Simulation summary

Compound & System & Functional & Remark & Initial-state O 1s binding-energy shift (relative to its element's mean in the defect-free film) [eV] & Initial-state O 1s binding-energy shift (relative to the same atom without the defect) [eV] \\
\hline
amorphous InGaZnO4 (cooled at 270 K/ps) & O atom (bonded to 2 Ga and 1 Zn; 3.99 Å from the defect) at interstitial H (charge +1; as a hydroxyl; nearest metals Zn at 2.4 Å, Zn at 2.5 Å, Ga at 2.6 Å, In at 2.8 Å and Zn at 2.8 Å) & r²SCAN & not checked against measurements; a learned potential made the glass; includes a lasting rearrangement of the glass; without the cell's charged background, about 0.2 eV higher per unit of positive charge; with the core hole its sign may differ & 0.06 & -0.09 \\